Calculated properties

DFT (r2SCAN) gives the Li2HOI(001) surface [No. 62] (13.0 Å thick) a surface energy γ of 0.2 J/m^2. DFT-PBE predicts that the (100) facet of aluminum gallium nitride AlGaN2 [No. 29] (11.0 Å thick) has a surface energy γ of 1.8 J/m^2. MACE-MPA-0 (machine-learned potential) gives the (010) facet of strontium calcium silicide SrCaSi [No. 62] (4.9 Å thick) a surface energy γ of 0.5 J/m^2. SevenNet-0 (machine-learned potential) gives the (010) surface of Pd4Co2Si3 [Amm2] (15.5 Å film) a surface energy γ of 1.7 J/m^2. PBE+D3(BJ) gives the Al2PSb(11-20) surface [No. 156] (4.1 Å thick) (remark: doubtful: it includes the strain energy of another functional's geometry) a surface energy γ of 0.7 J/m^2. MEAM (force field) predicts that the hexagonal close-packed Rh(0001) surface (6.5 Å thick) has a surface energy γ of 2.5 J/m^2. MACE-MPA-0 (machine-learned potential) predicts that the intermetallic CoAl6(100) surface [No. 12] (8.6 Å thick) has a surface energy γ of 0.7 J/m^2. PET-MAD-S 1.6 (machine-learned potential) predicts that the (11-20) facet of strontium nitride Sr2N [No. 166] (3.8 Å thick) has a surface energy γ of 0.4 J/m^2. DFT (LDA) gives the rutile VO2(001) surface (4.3 Å thick) (remark: doubtful: it includes the strain energy of another functional's geometry) a surface energy γ of 1.9 J/m^2. PBE+D3 gives the (11-20) facet of magnesium zinc selenide MgZnSe2 [No. 156] (8.3 Å thick) (remark: doubtful: it includes the strain energy of another functional's geometry) a surface energy γ of 0.5 J/m^2. PBE+D3(BJ) gives the Al3GaAs3Sb(010) surface [No. 8] (4.1 Å thick) (remark: doubtful: it includes the strain energy of another functional's geometry) a surface energy γ of 0.7 J/m^2. DFT (LDA) predicts that the (010) facet of zirconium platinum silicide ZrPtSi [No. 62] (7.8 Å thick) has a surface energy γ of 2.6 J/m^2. MACE-MPA-0 (machine-learned potential) predicts that the β-Ge3N4(0001) surface [No. 176] (4.6 Å thick) has a surface energy γ of 1.7 J/m^2. DFT (r2SCAN) predicts that the intermetallic ThCd2(11-20) surface [No. 191] (7.5 Å thick) has a surface energy γ of 1.1 J/m^2. PET-MAD-S 1.6 (machine-learned potential) predicts that the Pd2GeSi(100) surface [No. 4] (4.9 Å thick) has a surface energy γ of 0.7 J/m^2. DFT (LDA) predicts that the (010) surface of GeSiO4 [Cmmm] (12.4 Å film) (remark: doubtful: it includes the strain energy of another functional's geometry) has a surface energy γ of 1.4 J/m^2. DFT (r2SCAN) predicts that the CuBiSeO(100) surface [No. 129] (7.8 Å thick) has a surface energy γ of 0.5 J/m^2. PET-OMat-S (machine-learned potential) gives the intermetallic Mn2NiAu(110) surface [No. 123] (6.3 Å thick) a surface energy γ of 1.4 J/m^2. DFT-PBEsol gives the Ni2Ti2GeSi(010) surface [No. 11] (7.3 Å thick) a surface energy γ of 2.6 J/m^2. DFT-PBE predicts that the (11-20) facet of indium gallium nitride InGaN2 [No. 166] (4.7 Å thick) (remark: doubtful: it includes the strain energy of another functional's geometry) has a surface energy γ of 1.5 J/m^2. DFT (LDA) gives the (100) facet of indium gallium arsenide In2GaAs3 [No. 119] (6.3 Å thick) (remark: doubtful: it includes the strain energy of another functional's geometry) a surface energy γ of 0.7 J/m^2. DFT-PBE predicts that the cubic BAs(110) surface [No. 216] (11.8 Å thick) (remark: doubtful: it includes the strain energy of another functional's geometry) has a surface energy γ of 1.5 J/m^2. SevenNet-l3i5 (machine-learned potential) gives the intermetallic FePd(10-10) surface [No. 166] (3.9 Å thick) a surface energy γ of 1.3 J/m^2. DFT-PBE predicts that the (100) facet of iridium palladium germanide IrPdGe [No. 129] (7.8 Å thick) has a surface energy γ of 1.4 J/m^2.